{"formula": "Zn6Mn5Ge2SiN14", "sg": "P1", "xc": "r2SCAN meta-GGA", "crystallographic density D_x [g/cc]": 5.50, "formation energy ΔE_cp relative to the most competing phases [meV/atom]": 91, "cohesive energy per atom [eV/atom]": 4.09, "DOS at the Fermi level [per eV per atom]": 0.23}
{"formula": "Li3MgSbO5", "sg": "P-1", "xc": "r2SCAN meta-GGA", "crystallographic density D_x [g/cc]": 4.35, "cohesive energy per atom [eV/atom]": 4.53}
{"formula": "Ag2Al2Te3S", "sg": "C2", "xc": "r²SCAN+rVV10", "crystallographic density D_x [g/cc]": 5.14, "formation energy ΔE_cp relative to the most competing phases [meV/atom]": 37, "cohesive energy per atom [eV/atom]": 3.55}
{"formula": "PtHfS4", "sg": "P2/m", "xc": "r²SCAN+rVV10", "crystallographic density D_x [g/cc]": 6.72, "formation energy ΔE_cp relative to the most competing phases [meV/atom]": 92, "cohesive energy per atom [eV/atom]": 5.22}
{"formula": "Hf2TiIr3Zn3", "sg": "Cmcm", "xc": "r2SCAN meta-GGA", "crystallographic density D_x [g/cc]": 13.39, "formation energy ΔE_cp relative to the most competing phases [meV/atom]": 16, "cohesive energy per atom [eV/atom]": 5.57, "DOS at the Fermi level [per eV per atom]": 0.35}
{"formula": "NaInSb4", "sg": "Pnma", "xc": "r2SCAN meta-GGA", "crystallographic density D_x [g/cc]": 5.18, "formation energy ΔE_cp relative to the most competing phases [meV/atom]": 12, "cohesive energy per atom [eV/atom]": 2.50}
{"formula": "MnPtO4", "sg": "P2/c", "xc": "r²SCAN+U", "crystallographic density D_x [g/cc]": 8.76, "formation energy ΔE_cp relative to the most competing phases [meV/atom]": 28}
{"formula": "HfZrO4", "sg": "P-4m2", "xc": "r2SCAN meta-GGA", "crystallographic density D_x [g/cc]": 8.25, "formation energy ΔE_cp relative to the most competing phases [meV/atom]": 38, "cohesive energy per atom [eV/atom]": 7.64}